Simulation summary

r2SCAN+D3(BJ)-ATM gives CuInO3SSr2 (P4/nmm) ((001) in-plane biaxial strain of +1.6%, no out-of-plane cell relaxation) an energy relative to the unstrained structure of 6.279 meV per atom and a mean biaxial stress (tension positive) of 3.763 GPa.
WC predicts that HgMoO4 (C2/c) (+0.8% uniaxial strain along [100]) has an energy relative to the unstrained structure of 0.349 meV per atom and an applied uniaxial stress (σ > 0 for tension) of 1.063 GPa.
DFT-PBEsol gives AuKSe2 (P4/mbm) (under biaxial strain of -1% in the (100) plane) an energy relative to the unstrained structure of 1.072 meV per atom and a mean biaxial stress (tension positive) of -0.640 GPa.
DFT-r2SCAN predicts that CsAuCdSe2 (Cmme) (-1.5% biaxial strain in the (001) plane) has an energy relative to the unstrained structure of 1.138 meV per atom and a mean biaxial stress (tension positive) of -0.395 GPa.
MS1 predicts that chalcopyrite magnesium germanium phosphide (+1.5% shear deformation between [100] and [001]) has an energy relative to the unstrained structure of 0.840 meV per atom and a shear stress component of 0.838 GPa.
MACE-MPA-0 (machine-learned potential) gives NiSi2 (Fm-3m) (+2.4% biaxial strain in the (111) plane) an energy relative to the unstrained structure of 10.54 meV per atom and a mean biaxial stress (tension positive) of 5.093 GPa.
PET-OMat-S (machine-learned potential) gives Rb5AuI4 (I4/mmm) (+1.5% biaxial strain in the (001) plane) an energy relative to the unstrained structure of 1.578 meV per atom and a mean biaxial stress (tension positive) of 0.314 GPa.
AM05 gives Li3Sb (lithium antimonide) (Fm-3m) (+2.4% shear deformation between [110] and [001]) an energy relative to the unstrained structure of 1.533 meV per atom and a shear stress component of 1.201 GPa.
PET-OMAD-S (machine-learned potential) predicts that Ti2TaNbCu8 (C2/m) (+1% biaxial strain in the (010) plane) has an energy relative to the unstrained structure of 2.711 meV per atom and a mean biaxial stress (tension positive) of 3.258 GPa.
SCAN gives scheelite-type calcium molybdate (I41/a) (under biaxial strain of +2% in the (001) plane) an energy relative to the unstrained structure of 5.330 meV per atom and a mean biaxial stress (tension positive) of 3.331 GPa.
PET-MAD-S 1.6 (machine-learned potential) gives ordered Ge0.75Si0.25 (Pmma) (under biaxial strain of +1.5% in the (010) plane) an energy relative to the unstrained structure of 4.708 meV per atom and a mean biaxial stress (tension positive) of 2.199 GPa.
MACE-MPA-0 (machine-learned potential) predicts that CrHf2Mn3 (R-3m) (uniaxial ε_[1-100] = +1.5%, ε⊥ = 0) has an energy relative to the unstrained structure of 2.893 meV per atom and an applied uniaxial stress (σ > 0 for tension) of 4.247 GPa.
DFT-PBEsol gives AgCdGeNaSe4 (I-4) (uniaxially strained by +1% along [100]) an energy relative to the unstrained structure of 0.194 meV per atom and an applied uniaxial stress (σ > 0 for tension) of 0.235 GPa.
rev-vdW-DF2 predicts that Pb2Cd2SSe3 (Pm) (+3.6% shear strain between [001] and [010]) has an energy relative to the unstrained structure of 2.382 meV per atom and a shear stress component of 0.810 GPa.
DFT-r2SCAN gives Sn3Ge8Pb (P3m1) (-2.25% biaxial strain in the (11-20) plane) an energy relative to the unstrained structure of 11.59 meV per atom and a mean biaxial stress (tension positive) of -3.071 GPa.
DFT-PBEsol gives ordered Rb0.5Li0.5Br (Immm) (uniaxial ε_[100] = +1.5%, ε⊥ = 0) an energy relative to the unstrained structure of 0.622 meV per atom and an applied uniaxial stress (σ > 0 for tension) of 0.429 GPa.
r2SCAN+rVV10 gives BrHSeTl2 (P21/m) ((001) in-plane biaxial strain of +2.4%, no out-of-plane cell relaxation) an energy relative to the unstrained structure of 3.811 meV per atom and a mean biaxial stress (tension positive) of 0.881 GPa.
DFT-r2SCAN predicts that ordered Ga0.25Al0.75N (C2/m) (under biaxial strain of -1% in the (001) plane) has an energy relative to the unstrained structure of 3.279 meV per atom and a mean biaxial stress (tension positive) of -6.023 GPa.
DFT-PBEsol predicts that half-Heusler RuSbTa (uniaxial ε_[001] = +3.6%, ε⊥ = 0) has an energy relative to the unstrained structure of 20.41 meV per atom and an applied uniaxial stress (σ > 0 for tension) of 9.404 GPa.
optB88-vdW gives alpha-GeTe (R3m) (+1.5% shear strain between [0001] and [1-100]) an energy relative to the unstrained structure of 0.471 meV per atom and a shear stress component of 0.333 GPa.
DFT-r2SCAN gives B2NP (Pmc21) (under biaxial strain of -1.2% in the (100) plane) an energy relative to the unstrained structure of 5.460 meV per atom and a mean biaxial stress (tension positive) of -8.197 GPa.
PBEsol+D3(BJ) predicts that bromellite (beryllium oxide) (+2.25% shear deformation between [1-100] and [11-20]) has an energy relative to the unstrained structure of 1.689 meV per atom and a shear stress component of 3.559 GPa.
CHGNet 0.3.0 (machine-learned potential) gives As2EuMg2 (P-3m1) ((0001) in-plane biaxial strain of -1.5%, no out-of-plane cell relaxation) an energy relative to the unstrained structure of 4.256 meV per atom and a mean biaxial stress (tension positive) of -1.984 GPa.
SevenNet-l3i5 (machine-learned potential) predicts that Fe2Si (P-3m1) (+1% biaxial strain in the (0001) plane) has an energy relative to the unstrained structure of 3.183 meV per atom and a mean biaxial stress (tension positive) of 4.714 GPa.
r2SCAN+D3(BJ) gives Sb2Se2Te (R3m) (uniaxially strained by -2.4% along [1-100]) an energy relative to the unstrained structure of 3.589 meV per atom and an applied uniaxial stress (σ > 0 for tension) of -1.647 GPa.
DFT-PBEsol predicts that SrO2 (strontium peroxide) (C2/c) (under biaxial strain of -2.25% in the (001) plane) has an energy relative to the unstrained structure of 7.087 meV per atom and a mean biaxial stress (tension positive) of -3.247 GPa.
rVV10 gives As2Bi4Se3 (P-3m1) (uniaxially strained by -1% along [1-100]) an energy relative to the unstrained structure of 0.646 meV per atom and an applied uniaxial stress (σ > 0 for tension) of -0.703 GPa.
MACE-MPA-0 (machine-learned potential) gives Co4Si (I4/m) (-1.5% uniaxial strain along [001]) an energy relative to the unstrained structure of 1.202 meV per atom and an applied uniaxial stress (σ > 0 for tension) of -2.377 GPa.
rMS-RPBEl gives CdTe (cadmium telluride) (uniaxially strained by +0.5% along [111]) an energy relative to the unstrained structure of 0.081 meV per atom and an applied uniaxial stress (σ > 0 for tension) of 0.259 GPa.
PET-OMat-S+D3(BJ) (machine-learned potential) gives brookite titanium dioxide (uniaxially strained by -0.8% along [001]) an energy relative to the unstrained structure of 0.460 meV per atom and an applied uniaxial stress (σ > 0 for tension) of -1.577 GPa.
rigid-ion Morse (force field) gives ordered Mg0.6Zn0.4O (C2/m) (under biaxial strain of +0.75% in the (010) plane) an energy relative to the unstrained structure of 1.151 meV per atom and a mean biaxial stress (tension positive) of 2.603 GPa.
DFT-PBEsol predicts that KHI2 (I4/mcm) (-1.5% biaxial strain in the (001) plane) has an energy relative to the unstrained structure of 1.423 meV per atom and a mean biaxial stress (tension positive) of -0.463 GPa.